Computed values

Pd3Te4 (R-3m) by r2SCAN+rVV10 -> average QTAIM atomic volume of Pd 17.9 Å3, average QTAIM atomic volume of Te 27.3 Å3
GaSc8S4 (I4/m) by r2SCAN -> average QTAIM atomic volume of Sc 15.6 Å3, average QTAIM atomic volume of Ga 37.6 Å3, average QTAIM atomic volume of S 24.6 Å3
Au3Pd4Mn (I4/mmm) by r2SCAN -> average QTAIM atomic volume of Mn 10.8 Å3, average QTAIM atomic volume of Pd 15.7 Å3, average QTAIM atomic volume of Au 17.7 Å3
Sn3CoSc (Cmmm) by r2SCAN -> average QTAIM atomic volume of Sc 14.0 Å3, average QTAIM atomic volume of Co 16.7 Å3, average QTAIM atomic volume of Sn 26.6 Å3
Ag7Au3Sn (P3m1) by r2SCAN -> average QTAIM atomic volume of Ag 17.8 Å3, average QTAIM atomic volume of Au 21.4 Å3, average QTAIM atomic volume of Sn 18.3 Å3
Cu2Pd2Hf3As4 (Pm) by r2SCAN -> average QTAIM atomic volume of Hf 14.1 Å3, average QTAIM atomic volume of Pd 18.4 Å3, average QTAIM atomic volume of Cu 13.1 Å3, average QTAIM atomic volume of As 21.6 Å3
CuIrCo2Hf4 (R-3m) by r2SCAN -> average QTAIM atomic volume of Hf 13.9 Å3, average QTAIM atomic volume of Co 17.3 Å3, average QTAIM atomic volume of Ir 25.1 Å3, average QTAIM atomic volume of Cu 17.2 Å3
Y4RhGa (C2/c) by r2SCAN -> average QTAIM atomic volume of Y 21.9 Å3, average QTAIM atomic volume of Rh 31.2 Å3, average QTAIM atomic volume of Ga 39.4 Å3
Ru10FeNb5B4 (P4/m) by r2SCAN -> average QTAIM atomic volume of Nb 12.7 Å3, average QTAIM atomic volume of Fe 10.6 Å3, average QTAIM atomic volume of Ru 15.7 Å3, average QTAIM atomic volume of B 7.2 Å3
Bi2Ca2Sr (P-3m1) by r2SCAN+rVV10 -> average QTAIM atomic volume of Sr 22.7 Å3, average QTAIM atomic volume of Ca 17.3 Å3, average QTAIM atomic volume of Bi 65.3 Å3
RbLi2AsSe4 (I-42m) by r2SCAN+rVV10 -> average QTAIM atomic volume of Rb 25.7 Å3, average QTAIM atomic volume of Li 4.4 Å3, average QTAIM atomic volume of As 17.3 Å3, average QTAIM atomic volume of Se 39.8 Å3
RuSnLiO4 (Imma) by r2SCAN -> average QTAIM atomic volume of Li 3.4 Å3, average QTAIM atomic volume of Sn 10.2 Å3, average QTAIM atomic volume of Ru 11.8 Å3, average QTAIM atomic volume of O 13.6 Å3
NpAlO3 (R-3c) by r2SCAN+U -> average QTAIM atomic volume of Al 3.0 Å3, average QTAIM atomic volume of Np 16.8 Å3, average QTAIM atomic volume of O 11.1 Å3
Au2Zr (P6/mmm) by r2SCAN -> average QTAIM atomic volume of Zr 14.3 Å3, average QTAIM atomic volume of Au 20.6 Å3
BiZn4Mg (F-43m) by r2SCAN -> average QTAIM atomic volume of Mg 7.3 Å3, average QTAIM atomic volume of Zn 18.3 Å3, average QTAIM atomic volume of Bi 29.3 Å3
Rh4ScSi2 (Pnma) by r2SCAN -> average QTAIM atomic volume of Sc 9.9 Å3, average QTAIM atomic volume of Rh 17.1 Å3, average QTAIM atomic volume of Si 10.1 Å3